crystal; system; method; remark; out-of-plane electric field in the film (negative when opposite to the polarization) [MV/cm]
tetragonal P4mm BaTiO3(001) ferroelectric capacitor with Pt(001) electrodes under short-circuit boundary conditions; 17 cation planes thick, ending in BaO, at -1% biaxial strain, fcc Pt strained to fit the film, abrupt single-domain model; TASK on r²SCAN+rVV10 geometries; not checked against measurements; 1.5
short-circuited Pt(111)/wurtzite Al0.67Sc0.33N(0001)/Pt(111) capacitor; 8 cation planes thick, ordered alloy with zigzag chains of the rarer cation, fcc Pt strained to fit the film, abrupt single-domain model, with 2/3 N added for each outermost cation at its top interface, polarized toward the top interface; r²SCAN+rVV10; not checked against measurements; 2.4
a shorted capacitor of polar (Pca21) Hf0.5Zr0.5O2 (111) between V(111) electrodes; 6 cation planes thick, ordered alloy, bcc V strained to fit the film, abrupt single-domain model, polarization counted from cubic fluorite; RPBE on r²SCAN+rVV10 geometries; "not checked against measurements; an electrode reconstructed"; 1.2
(001)-oriented polar orthorhombic Hf0.5Zr0.5O2 (space group Pca2_1) between short-circuited (110)-oriented tungsten electrodes; 8 cation planes thick, ordered alloy, at +1% biaxial strain, bcc W strained to fit the film, abrupt single-domain model, polarization counted from cubic fluorite; LDA on r²SCAN+rVV10 geometries; not checked against measurements; 1.5
a shorted capacitor of polar (Pca21) Hf0.5Zr0.5O2 (111) between Ru(0001) electrodes; 6 cation planes thick, ordered alloy, hcp Ru strained to fit the film, abrupt single-domain model, polarization counted from cubic fluorite, with 1 O added for each outermost cation at its top interface, polarized toward the top interface; RPBE on r²SCAN+rVV10 geometries; not checked against measurements; 4.7
P4mm BaTiO3(001) ferroelectric capacitor with SrO-terminated SrRuO3(001) top and bottom electrodes in short circuit; 21 cation planes thick, ending in TiO2, cubic perovskite SrRuO3 strained to fit the film, abrupt single-domain model; TASK on r²SCAN+rVV10 geometries; not checked against measurements; -2.4
a shorted capacitor of tetragonal (P4mm) PbTiO3 (001) between RuO2-ended SrRuO3(001) electrodes; 17 cation planes thick, ending in PbO, at -3% biaxial strain, cubic perovskite SrRuO3 strained to fit the film, abrupt single-domain model; PBEsol on r²SCAN+rVV10 geometries; "not checked against measurements; sensitive to spin; carriers spilled into the film in r2SCAN+rVV10, so barriers and fields reflect a pinned band edge, not the interface"; -4.8
short-circuited CoSi2/o-HfO2/CoSi2 heterostructure (polar Pca2_1 phase, Si-terminated electrodes, all layers (111)-oriented); 6 cation planes thick, fluorite-type CoSi2 strained to fit the film, abrupt single-domain model, polarization counted from cubic fluorite; LDA on r²SCAN+rVV10 geometries; "not checked against measurements; the electrode is strained by up to 5.3%"; 1.8